Calculated properties

When Hg(CN)2 (space group I-42d) is calculated with r2SCAN+D4, the calculated VBM–CBM gap is 4.83 eV.

When rhombohedral Ag17Sr2 (space group R-3m, no. 166) is calculated with DFT (r2SCAN), the magnetic moment per atom is 0.00 μ_B/atom.

When tetragonal TaO2Cl (space group P4/mmm, no. 123) is calculated with r2SCAN+rVV10, the mass per unit volume is 5.20 g/cc, the signed distance to the hull of all other phases (positive above) is 31 meV/atom and the cohesive energy Ec is 6.50 eV atom⁻¹.

We ran r2SCAN+rVV10 on hexagonal MnRa3S5 (space group P6_3/m, no. 176) and found that its formation energy is -1.79 eV atom⁻¹.